Simulation summary

Task: estimate the PET-OMat-S (machine-learned potential) result for MnFe<sub>2</sub>CoPt<sub>2</sub> (P2/m, No. 10).
Answer: ΔH<sub>f</sub> -0.14 eV per atom

Q: What does PBEsol give for In<sub>8</sub>P<sub>3</sub>As<sub>2</sub>Sb<sub>3</sub> (Pm, No. 6)?
A: The ΔH<sub>f</sub> is -0.11 eV per atom.

Q: What does r2SCAN give for MoIrSi (F-43m, No. 216) (remark: doubtful: it includes the strain energy of another functional's geometry)?
A: The ΔH<sub>f</sub> is -0.33 eV per atom.

Task: estimate the PBE+D4 result for infinite-layer CaCuO<sub>2</sub>.
Answer: ΔH<sub>f</sub> -1.81 eV per atom

Task: estimate the optB86b-vdW result for Sr2ZrGeO6 (Amm2) (remark: doubtful: it includes the strain energy of another functional's geometry).
Answer: ΔH<sub>f</sub> -2.97 eV per atom

Task: estimate the PBE result for HfPtSi (F-43m, No. 216) (remark: doubtful: it includes the strain energy of another functional's geometry).
Answer: ΔH<sub>f</sub> -0.99 eV per atom

Q: What does PBE give for Pt2CoPdSi8 (R-3m)?
A: The ΔH<sub>f</sub> is -0.38 eV per atom.

Task: estimate the PBE result for HfTaN<sub>2</sub> (P-3m1, No. 164).
Answer: ΔH<sub>f</sub> -1.05 eV per atom

Task: estimate the rVV10 result for MoGeSi (I4mm, No. 107).
Answer: ΔH<sub>f</sub> -0.16 eV per atom

Q: What does PET-OMat-S (machine-learned potential) give for epsilon-Fe<sub>3</sub>N?
A: The ΔH<sub>f</sub> is -0.09 eV per atom.

Task: estimate the LDA result for AlVGe<sub>2</sub> (R3m, No. 160) (remark: doubtful: it includes the strain energy of another functional's geometry).
Answer: ΔH<sub>f</sub> 0.36 eV per atom

Task: estimate the PBEsol result for Ta<sub>4</sub>CN<sub>3</sub> (Cmmm, No. 65).
Answer: ΔH<sub>f</sub> -1.01 eV per atom